Computed values

- K3NaMo2O8 in P-3m1, neutral F interstitial, 42-atom cell, from the pure elements: MS0 (remark: doubtful: it includes the strain energy of another functional's geometry) energy of formation -1.10 eV
- HfNb2IrO8 in Cmmm, neutral Hf-on-Nb antisite, 24-atom cell, from the pure elements: BLYP (remark: doubtful: it includes the strain energy of another functional's geometry) energy of formation -2.23 eV
- Zr2Ti2CrN5 in R3m, No. 160, point defect Vac_Zr⁰ (site 1 of 2), 40-atom cell, chemical potentials of the pure elements: r²SCAN energy of formation 2.42 eV
- HfIr2Zn in Fm-3m, No. 225, point defect Vac_Ir⁰, 32-atom cell, chemical potentials of the pure elements: HSE (remark: doubtful: it includes the strain energy of another functional's geometry) energy of formation 2.22 eV
- MgSn3O4, point defect Vac_Mg⁰ in a sheet, 32-atom cell, chemical potentials of the pure elements: LAK (remark: doubtful: it includes the strain energy of another functional's geometry) energy of formation 4.91 eV
- Pd5AuCu2 in I4/mmm, No. 139, point defect Vac_Au⁰, 32-atom cell, chemical potentials of the pure elements: r²SCAN energy of formation 1.44 eV
- ordered Ga0.625Al0.375As0.75Sb0.25 in Pm, No. 6, point defect Vac_As⁰ (site 6 of 6), 32-atom cell, chemical potentials of the pure elements: AM05 (remark: doubtful: it includes the strain energy of another functional's geometry) energy of formation 3.18 eV
- ordered CuIn0.75Al0.25O2 in P-3m1, No. 164, point defect Vac_In⁰ (site 2 of 2), 48-atom cell, chemical potentials of the pure elements: vdW-DF2 (remark: doubtful: it includes the strain energy of another functional's geometry) energy of formation 5.46 eV